r2SCAN+U predicts that the (001) surface plane of CaCrO$_7$P$_2$ [P-1] (O termination above O, from the bulk band edges) has an electron affinity of 3.02 eV. r2SCAN+rVV10 predicts that the (011) surface plane of C$_{28}$H$_{28}$Br$_2$Cd$_2$N$_4$O$_{10}$ [P-1] (H termination above H and H, from the bulk band edges) has an electron affinity of 2.67 eV. r2SCAN predicts that the (10-1) surface plane of Ag$_2$Cr$_2$O$_7$ [P-1] (O (out of CrO) termination above O, O, Cr (out of CrO) and CrO, from the bulk band edges) has an electron affinity of 6.02 eV. r2SCAN predicts that the (0001) surface plane of BaIrO$_6$Sb [P312] (half a layer of Ba termination above 3 O, from the bulk band edges) has an electron affinity of 2.45 eV. HSE06 predicts that the (100) surface plane of anosovite-type N$_5$Ta$_3$ (N5Ta3 termination above N5Ta3, from the bulk band edges) has an electron affinity of 3.81 eV. r2SCAN gives the (001) surface plane of CuIn$_3$P$_2$S$_2$ [P-4m2] (half a layer of Cu termination above S, from the bulk band edges) an electron affinity of 4.87 eV. HSE06 predicts that the (001) surface plane of tetragonal ClLaO (Cl termination above La, from the bulk band edges) has an electron affinity of 2.38 eV. r2SCAN+rVV10 gives the (1-11) surface plane of C$_{30}$H$_{28}$CuN$_8$O$_6$S$_2$ [P-1] (H (out of C$_2$H$_2$) termination above H (out of CH), O, half a layer of C$_4$H$_6$, H, C (out of CH), H, H$_2$N, C$_2$H (out of C$_2$H$_2$) and C, from the bulk band edges) an electron affinity of 4.10 eV. r2SCAN predicts that the (10-11) surface plane of CuLaO$_2$ [P6$_3$/mmc] (half a layer of La termination above O, from the bulk band edges) has an electron affinity of 0.62 eV. HSE06 gives the (011) surface of SrSnO3 [Imma] (ending in Sr over 2 O, from the bulk band edges) an electron affinity of 2.40 eV. r2SCAN predicts that the (100) surface plane of IrO$_{12}$Sr$_4$Ti$_3$ [P4/m] (2 O termination above Sr$_2$TiIrO$_2$, from the bulk band edges) has an electron affinity of 4.93 eV. HSE06 gives the (100) surface plane of P$_4$S$_{12}$U [I4$_1$/a] (PS termination above S, from the bulk band edges) an electron affinity of 4.36 eV. r2SCAN predicts that the (111) surface plane of half-Heusler HfPdSn (Sn termination above Pd, from the bulk band edges) has an electron affinity of 3.86 eV. HSE06 predicts that the (100) surface plane of AlNOZn [Pca2$_1$] (AlNOZn termination above AlNOZn, from the bulk band edges) has an electron affinity of 3.10 eV. r2SCAN+rVV10 predicts that the (120) surface plane of Ba(OH)$_2$·H$_2$O [Pmc2$_1$] (H termination above H and Ba, from the bulk band edges) has an electron affinity of 0.28 eV. r2SCAN+rVV10 predicts that the (11-1) surface plane of CuFHO [P2$_1$/c] (F termination above Cu, from the bulk band edges) has an electron affinity of 5.21 eV. r2SCAN predicts that the (100) surface plane of α-O$_6$SrTa$_2$ (2 O termination above Sr, from the bulk band edges) has an electron affinity of 3.09 eV. HSE06 gives the (101) surface plane of AgAl$_2$CuTe$_4$ [I-4] (Cu termination above Te, from the bulk band edges) an electron affinity of 3.35 eV. r2SCAN gives the (110) surface plane of CdMgP$_4$Si$_2$ [I-4] (P termination above MgSi, from the bulk band edges) an electron affinity of 3.84 eV. r2SCAN predicts that the (010) surface of ScNbCo2Bi2 [Pmn21] (ending in ScBi over Co, from the bulk band edges) has an electron affinity of 3.04 eV. r2SCAN gives the (110) surface of SrLaO2(O2) [Cm] (ending in La over O, from the bulk band edges) an electron affinity of 2.35 eV. r2SCAN gives the (101) surface of Ba4Zr3TiO12 [P4/mmm] (ending in half a plane of BaO over ZrO2, BaO and TiO2, from the bulk band edges) an electron affinity of 2.69 eV. r2SCAN gives the (100) surface plane of Cu$_2$STe$_2$Zr [C2/m] (Cu termination above TeS, from the bulk band edges) an electron affinity of 4.12 eV. HSE06 predicts that the (10-12) surface of SrMg2As2 [P-3m1] (ending in As over Mg, from the bulk band edges) has an electron affinity of 2.78 eV.